We ran hybrid DFT (HSE06) on the (101) surface of Sc2Rh4Pt2B (I4/mmm) (9.2 Å film) and found that its vacuum work function is 4.66 eV.
We ran DFT (r2SCAN) on the Ba2PtCu (11-20) surface (R3m, #160) (8.9 Å thick film) and found that its vacuum work function is 2.50 eV.
We ran hybrid DFT (HSE06) on the Y5Ir4In (110) surface (P4/mmm, #123) (9.4 Å thick film) and found that its vacuum work function is 3.58 eV.
We ran DFT (LDA) on the (100) surface of TaNb2Al9 (C2/m) (4.3 Å film) and found that its vacuum work function is 4.12 eV.
We ran hybrid DFT (HSE06) on the Nb4SnC2S (11-20) surface (P-6m2, #187) (6.5 Å thick film) and found that its vacuum work function is 3.89 eV.
When a phosphorus-on-sulfur substitution (site 1 of 3) in a sheet of TaWS3Se (site fraction 1/18) is calculated with hybrid DFT (HSE06) (remark: doubtful), the vacuum work function is 5.73 eV.
When the ScTaRuFe (110) surface (F-43m, #216) (4.4 Å thick film) is calculated with DFT (LDA), the vacuum work function is 4.24 eV.
We ran DFT-PBEsol on a thin (10-10)-oriented layer of Sc6Zr2Ag (≈15-Å-thick layer with the outermost Sc substituted by Hf, indices in the ordered crystal's lattice basis) and found that its vacuum work function is 3.86 eV.
We ran hybrid DFT (HSE06) on the Y2Zn2Al (100) surface (P4/mbm, #127) (13.8 Å thick film) and found that its vacuum work function is 2.87 eV.
We ran DFT (r2SCAN) on the FeCo2 (110) surface (C2/m, #12) (10.2 Å thick film) and found that its vacuum work function is 4.23 eV.
We ran r²SCAN+SOC on the (11-20) surface of MgSc4AgZn2 (R-3m) (4.8 Å film) and found that its vacuum work function is 3.84 eV.
We ran DFT (r2SCAN) on the Ti5Ni3 (110) surface (P4/mmm, #123) (8.4 Å thick film) and found that its vacuum work function is 3.97 eV.
When the SnTe5 (100) surface (P2/m, #10) (16.4 Å thick film) is calculated with hybrid DFT (HSE06), the vacuum work function is 5.35 eV.
When the IrPt2 (10-10) surface (P-3m1, #164) (7.2 Å thick film) is calculated with DFT (LDA), the vacuum work function is 5.87 eV.
When a chlorine-on-bromine substitution in a sheet of LaBr2 (site fraction 1/24) is calculated with WC (remark: doubtful: the cells may differ in a second way, such as a distortion that only some of them made, so their differences needn't come from the stated change), the vacuum work function is 3.99 eV.
We ran rev-vdW-DF2 on the Zr2TiNbN4 (110) surface (P4mm, #99) (11.1 Å thick film) and found that its vacuum work function is 2.95 eV.
We ran DFT-PBEsol on the Ti2Ir (100) surface (I4/mmm, #139) (7.6 Å thick film) and found that its vacuum work function is 3.91 eV.
We ran HISS on the (11-20) surface of Ni2CuAl4 (R-3m) (10.1 Å film) and found that its vacuum work function is 4.75 eV.
We ran MS0 on a freestanding sheet of VSn2Se6 (P-31m, #162) (number of layers: 2) and found that its vacuum work function is 5.72 eV.
When the CaZnGa3 (100) surface (I-4m2, #119) (4.2 Å thick film) is calculated with r²SCAN+D4, the vacuum work function is 3.87 eV.
When the Sc5Co (100) surface (C2/m, #12) (10.1 Å thick film) is calculated with r²SCAN+rVV10, the vacuum work function is 3.26 eV.
When the RuIr4 (10-11) surface (R-3m, #166) (4.7 Å thick film) is calculated with DFT-PBEsol, the vacuum work function is 5.44 eV.
When the Rh2NiAl (110) surface (Fm-3m, #225) (6.2 Å thick film) is calculated with hybrid DFT (HSE06), the vacuum work function is 4.66 eV.
When the NiAlGe (110) surface (F-43m, #216) (5.9 Å thick film) is calculated with hybrid DFT (HSE06), the vacuum work function is 4.63 eV.